r²SCAN+rVV10 gives Ir2La6SeS3 (space group C2/m) a Vzz(Ir) of -14.8 ×10²¹ V/m², a ηQ(Ir) of 0.57, a size of the Ir NMR quadrupolar coupling CQ of 292 MHz and a frequency of the uppermost Ir NQR line of 154 MHz. r2SCAN gives Pt8NiMo2 (space group C2/m) a Vzz(Mo) of 1.22 ×10²¹ V/m², a ηQ(Mo) of 0.58, a size of the Mo NMR quadrupolar coupling CQ of 0.647 MHz and a frequency of the uppermost Mo NQR line of 0.184 MHz. r2SCAN gives AuCuCs2H6 (space group I4/mmm) a Vzz(Au) of 91.2 ×10²¹ V/m², a ηQ(Au) of 0.00, a size of the Au NMR quadrupolar coupling CQ of 1206 MHz and a frequency of the uppermost Au NQR line of 603 MHz. r2SCAN gives Al3Au2RhZr3 (space group P-62m) a Vzz(Au) of -10.6 ×10²¹ V/m², a ηQ(Au) of 0.00, a size of the Au NMR quadrupolar coupling CQ of 141 MHz and a frequency of the uppermost Au NQR line of 70.3 MHz. r2SCAN gives AuMoZrHf (space group P4mm) a Vzz(Au) of -23.4 ×10²¹ V/m², a ηQ(Au) of 0.00, a size of the Au NMR quadrupolar coupling CQ of 310 MHz and a frequency of the uppermost Au NQR line of 155 MHz. r2SCAN gives Au2Pd5Ca (space group I4/mmm) a Vzz(Au) of 22.6 ×10²¹ V/m² and a ηQ(Au) of 0.13. r2SCAN predicts that IrTaO4 (space group I41md) has a Vzz(Ir) of -21.9 ×10²¹ V/m², a ηQ(Ir) of 0.41, a size of the Ir NMR quadrupolar coupling CQ of 431 MHz, a frequency of the uppermost Ir NQR line of 222 MHz and a ηQ(Ta) of 0.87. r2SCAN gives LaYPdPt (space group Amm2) a Vzz(Pt) of -22.7 ×10²¹ V/m² and a ηQ(Pt) of 0.41. r2SCAN gives TiTaVIr (space group Pmmm) a Vzz(Ir) of 29.9 ×10²¹ V/m², a ηQ(Ir) of 0.41, a size of the Ir NMR quadrupolar coupling CQ of 589 MHz and a frequency of the uppermost Ir NQR line of 303 MHz. r2SCAN predicts that CsHg2F8 (space group Immm) has a Vzz(Hg) of 17.3 ×10²¹ V/m² and a ηQ(Hg) of 0.34. r2SCAN predicts that NbV5Ir2 (space group P-4m2) has a Vzz(Ir) of -0.71 ×10²¹ V/m² and a ηQ(Ir) of 0.97. r2SCAN predicts that AlAuSc2 (space group P4/mmm) has a Vzz(Au) of -0.76 ×10²¹ V/m² and a ηQ(Au) of 0.00. r2SCAN gives Ir2TiHf (space group Cmcm) a Vzz(Ir) of -4.85 ×10²¹ V/m², a ηQ(Ir) of 0.34, a size of the Ir NMR quadrupolar coupling CQ of 95.7 MHz and a frequency of the uppermost Ir NQR line of 48.8 MHz. r2SCAN gives IrNb2Ti2 (space group I4/mmm) a Vzz(Ir) of -24.4 ×10²¹ V/m². r2SCAN predicts that Al2AuBaSi (space group I4mm) has a Vzz(Au) of -4.29 ×10²¹ V/m² and a ηQ(Au) of 0.00. r2SCAN gives In4AuBa2Ge3 (space group P-4m2) a Vzz(Au) of -15.8 ×10²¹ V/m² and a ηQ(Au) of 0.00.